Within DFT-PBEsol, Ca4F6BrCl in Pm is found to have a mean distance from Cl to its 10 nearest neighbours of 3.145 Å and a mean distance from Br to its 10 nearest neighbours of 3.167 Å.